Simulation summary

Within r²SCAN, the monoclinic P8Sr5(1 0 -1) surface (C2/m) is found to have a specific surface energy of 0.57 J/m2.
Within r²SCAN, the rhombohedral O6SnSr4(12-32) surface (R-3c) is found to have a specific surface energy of 1.07 J/m2.
The (114) surface of Al2TeS2 (I41md) was studied in r2SCAN+rVV10 (remark: perhaps lowered by a distortion), where its specific surface energy equals 0.84 J/m2.
Within r2SCAN+rVV10, orthorhombic Hg4Se3Te (Pmn21) is found to have a formation enthalpy of -0.20 eV per atom.